Computed values

Compound & Symmetry & Theory & Result \\
\hline
monoclinic Ca$_2$Au$_3$Zn & Cm, No. 8 & DFT-r2SCAN & elastic tensor component C$_{46}$ 2.0 GPa \\
hexagonal RbNiH$_3$ & P6$_3$/mmc, No. 194 & DFT-r2SCAN & E(VB) − E(VB−1) in the spin channel of the valence-band maximum 0.00 eV \\
monoclinic FeIF$_3$ & P2$_1$/c, No. 14 & r2SCAN+U & largest magnetic moment from the spin density integrated over an atomic sphere 3.88 μB; ΔE (lowest non-altermagnetic order minus lowest altermagnetic order) -5.8 meV per magnetic atom \\
orthorhombic Li$_4$TaN$_3$ & Ibca, No. 73 & DFT-r2SCAN & elastic tensor component C$_{11}$ 167 GPa; elastic tensor component C$_{12}$ 36.8 GPa; elastic tensor component C$_{13}$ 49.7 GPa; elastic tensor component C$_{22}$ 203 GPa; elastic tensor component C$_{23}$ 41.7 GPa; elastic tensor component C$_{33}$ 180 GPa \\
orthorhombic ordered Mg$_{0.25}$Zn$_{0.75}$O & Pmn2$_1$, No. 31 & DFT-r2SCAN & shear modulus 43.8 GPa; Young's modulus (Y) 119 GPa; Poisson ratio 0.36; mass per unit volume 5.00 g/cc; bulk modulus (K) 143 GPa; Ranganathan–Ostoja-Starzewski anisotropy index 0.03 \\
Sm3SbO7 & Cmcm & DFT-r2SCAN & effective electron mass in the a direction 0.56 m_0; electron effective mass along the c axis 0.58 m_0; electron mass parallel to the b-axis 0.59 m_0 \\
In15SnBi4 & P4/mmm & r2SCAN+rVV10 & In 5s orbital occupancy per atom 1.4; occupied In 5s band center relative to the Fermi level -4.42 eV; In 5p orbital occupancy per atom 1.6; occupied In 5p band center relative to the Fermi level -3.74 eV; Sn 5s orbital occupancy per atom 1.6; occupied Sn 5s band center relative to the Fermi level -6.50 eV \\
monoclinic Mg$_3$Au$_4$Al$_7$ & C2/m, No. 12 & DFT-r2SCAN & shear modulus 34.8 GPa; Young's modulus (Y) 93.1 GPa; Poisson ratio 0.34; mass per unit volume 6.98 g/cc; bulk modulus (K) 94.4 GPa; Ranganathan–Ostoja-Starzewski anisotropy index 0.41 \\
Na3MnNp3S8 & R-3m & DFT-r2SCAN & average volume per atom 24.0 Å^3/atom \\
monoclinic ordered Mg$_{0.5}$Hg$_{0.5}$Se & Cm, No. 8 & r2SCAN+rVV10 shifted to the HSE06 gap & refractive index at 589 nm in a direction 27° from the a axis 2.79; refractive index at 589 nm at 37° to the c axis 2.83; n (E ∥ b, λ = 589 nm) 2.86 \\
Mn2CuSb3 & P-4m2 & DFT-r2SCAN & V$_{zz}$ at the Mn nucleus -1.81 ×10²¹ V/m²; asymmetry parameter η of the Mn EFG tensor 0.34; abs(C$_Q$) for Mn 14.5 MHz; highest ν$_{NQR}$(Mn) 4.24 MHz; V$_{zz}$ at the Cu nucleus 0.63 ×10²¹ V/m²; asymmetry parameter η of the Cu EFG tensor 0.00 \\
Sr2ZnPtO6 & I4/m & DFT-r2SCAN & g(E$_F$) 0.39 per eV per atom \\
RbNaYF5 & C2/c & DFT-r2SCAN & conduction-band effective mass at 7° from [10−1] 0.58 m_0; electron mass parallel to the b-axis 0.62 m_0; conduction-band effective mass at 14° from [101] 0.63 m_0 \\
CuAg9 & Cmmm & DFT-r2SCAN & average volume per atom 16.8 Å^3/atom \\
monoclinic Cu$_2$Zn$_8$Al & C2/m, No. 12 & DFT-r2SCAN & average QTAIM atomic volume of Cu 13.2 Å3; average QTAIM atomic volume of Zn 14.1 Å3; average QTAIM atomic volume of Al 11.8 Å3 \\
trigonal MnTi$_3$S$_6$ & P-31c, No. 163 & DFT-r2SCAN & Mn 3d orbital occupancy per atom 5.3; occupied Mn 3d band center relative to the Fermi level -3.44 eV; Ti 3d orbital occupancy per atom 2.7; occupied Ti 3d band center relative to the Fermi level -3.34 eV; S 3p orbital occupancy per atom 4.7; occupied S 3p band center relative to the Fermi level -3.94 eV \\
orthorhombic Pb$_2$BiSbO$_8$ & Cmmm, No. 65 & r2SCAN shifted to the HSE06 gap & theoretical offset of the absorption onset above the band gap 0.50 eV; direct absorption onset at α = 10 μm⁻¹ 1.46 eV; photovoltaic efficiency limit of a 0.5 μm film from direct optical transitions 18.3 % \\
Ba4Bi2O9 & P-1 & DFT-r2SCAN & electron band mass 0.92 m_0 \\
monoclinic Li$_2$TiS$_3$ & C2/m, No. 12 & DFT-r2SCAN & m*$_h$,a 0.42 m_0; hole effective mass along [010] 0.47 m_0; hole effective mass perpendicular to the ab plane 3.8 m_0 \\
tetragonal WNiPt$_6$ & I4/mmm, No. 139 & DFT-r2SCAN & density of states at the Fermi level with spin-orbit coupling 0.66 per eV per atom; cohesive energy with SOC 5.55 eV/atom \\
tetragonal Fr$_2$RbZrOF$_5$ & I4mm, No. 107 & DFT-r2SCAN & abs(C$_Q$) for O 2.96 MHz; highest ν$_{NQR}$(O) 0.889 MHz \\
monoclinic Cs$_2$Ag$_2$SrBr$_6$ & C2/m, No. 12 & r2SCAN+rVV10 & Cs 5p orbital occupancy per atom 6.0; occupied Cs 5p band center relative to the valence band maximum -7.26 eV; Ag 4d orbital occupancy per atom 9.9; occupied Ag 4d band center relative to the valence band maximum -2.35 eV; Br 4p orbital occupancy per atom 5.7; occupied Br 4p band center relative to the valence band maximum -1.75 eV \\
Pb4PuTe5 & I4/mmm & r2SCAN+rVV10 & local magnetic moment on Pu 5.45 μB \\
rhombohedral Na$_3$Ag$_5$Br$_8$ & R-3m, No. 166 & r2SCAN+rVV10 & hole effective mass in the ab plane 0.69 m_0; hole mass parallel to the c-axis 0.70 m_0 \\